DFT results

## garnet YAG, interstitial Si diffusion, q = +2
HSE06 results
remark: 1 of the search's elastic bands or relaxations gave no result, which could hide a lower path; In r2SCAN a form with the displaced host atom further from the guest, or the host further rearranged, lies up to 0.4 eV below the lowest compact form
ΔE$_{m}$ for 3D migration: 1.33 eV

## Si2ON2 (Cmc21), Nb on Si's site
DD-RSH-CAM results
trap level E$_{t}$ − E$_{v}$ (3-/2-): 7.69 eV
trap depth E$_{c}$ − E$_{t}$ (3-/2-): 0.44 eV

## CoNiSi4 (R-3m), (10-11) surface, ending in Si over Ni and, on the other side, ending in Si over Co
r2SCAN results
average surface formation energy: 2.08 J m⁻²
average isotropic surface stress (positive = tensile): 2.5 N/m

## (010)-oriented CsBiGeS$_{4}$ surface (P2$_{1}$/c), top layer a half layer of S, then a half layer of S, S, Bi, Ge, Cs$_{2}$S$_{2}$, Ge, Bi, S and 2 S
r2SCAN+rVV10 results
vertical relaxation of surface sulfur (negative towards the centre of the slab): -0.17 angstrom

## 4H-silicon carbide (P6$_{3}$mc), Al–vacancy defect pair (AlSi–VSi)
HSE06 results
remark: Al_Si–v_Si(-1) can rearrange into a lower defect; Al_Si–v_Si can rearrange into a lower defect; v_Si can rearrange into a lower defect
binding energy E$_{b}$ for E$_{F}$ = E$_{v}$ + E$_{g}$/2 (positive if bound): -0.41 eV

## RbCu$_{2}$VS$_{4}$ (Ama2), Mo replacing vanadium (Mo$_{\mathrm{V}}$)
r2SCAN with HSE06 band edges results
remark: further charges may be stable
trap level E$_{t}$ − E$_{v}$ (0/+): 1.28 eV
donor ionization energy (0/+): 0.86 eV

## diamond cubic Si (Fd-3m), B on Si's site next to Bi on Si's site
HSE06 results
binding energy E$_{b}$ for B$_{\mathrm{Si}}^{-}$ + Bi$_{\mathrm{Si}}^{+}$ → (B$_{\mathrm{Si}}$-Bi$_{\mathrm{Si}}$)$^{0}$ (positive if bound): 0.60 eV

## LaGa$_{0.625}$Ti$_{0.375}$O$_{3}$ (Pnma), chemically disordered alloy
r2SCAN+U results
average sphere-integrated spin moment magnitude per Ti atom: 0.65 μ_B

## Mg3MoN4 (Pmn21), N vacancy, site 4b at 0.23 0.68 0.6
r2SCAN with HSE06 band edges results
remark: further charges may be stable
ZPL for capture of a valence-band hole (initial charge state 0): 3.08 eV
lattice reorganization energy λ (h⁺ capture, initial q = 0): 0.59 eV
avg. phonon energy (h⁺ capture at q = 0): 82 meV
HR factor S, lower limit (h⁺ capture, charge state 0): 7.2
classical barrier height E$_{b}$ for nonradiative h⁺ capture at q = 0: 2.62 eV
luminescence peak if a centre of charge 0 captures a hole radiatively: 2.49 eV

## Zn$_{0.062}$Ni$_{0.938}$O (Fm-3m), chemically disordered alloy
r2SCAN+U results
average sphere-integrated spin moment magnitude per Ni atom: 1.66 μ_B

## CsCl-type uranium arsenide
r2SCAN results
U atomic magnetic moment μ(U): 2.59 μ_B
As atomic magnetic moment μ(As): -0.21 μ_B
lab value: UAs (phase not stated): ordered moment = 2.2 μB (for U, 4 K, neutron diffraction)

## alpha-quartz germanium dioxide (P3$_{1}$21), F–Si defect pair (FO–SiGe)
r2SCAN results
metastable trap level E$_{t}$ − E$_{v}$ (0/+): 3.64 eV

## (100)-oriented Ca$_{2}$TiO$_{4}$ surface (I4/mmm), top layer Ca$_{2}$TiO$_{4}$, then Ca$_{2}$TiO$_{4}$, from the bulk band edges
HSE06 results
ionization energy: 5.69 eV

## Ge5Te4Se (C2/m), (101) surface, ending in Ge5Te4Se over Ge5Te4Se
r2SCAN+rVV10 results
tensile surface stress τ averaged over in-plane directions: -0.9 N/m

## Y$_{3}$ScO$_{6}$ (R-3), N replacing O (NO), 18f site at (0.03, 0.21, 0.4)
HSE06 results
PL FWHM (300 K, electron capture, initial charge 0): 0.65 eV

## HfZrO4 (Pc), Mg on Hf's site next to Ti on Hf's site, an ordered alloy
HSE06 results
binding energy E$_{b}$ for E$_{F}$ = E$_{v}$ + E$_{g}$/2 (positive if bound): 0.20 eV
binding energy E$_{b}$ for n-type limit, E$_{F}$ = E$_{c}$ (positive if bound): -0.51 eV